First-principles data

DFT (r2SCAN) run on InBaTe2F (P4/mmm) finished: crystal density = 5.800 g/cm³, mean nearest-neighbour distance = 2.787 Å, cell parameter a = 5.812 Å, c-axis lattice parameter = 4.461 Å, mean distance between the indium site and the 2 closest atoms = 2.231 Å
DFT (r2SCAN) run on Al3Rh4W (I4/mmm) finished: crystal density = 10.05 g/cm³, mean nearest-neighbour distance = 2.624 Å, cell parameter a = 4.391 Å, c-axis lattice parameter = 11.59 Å, mean distance between the rhodium site and the 8 closest atoms = 2.630 Å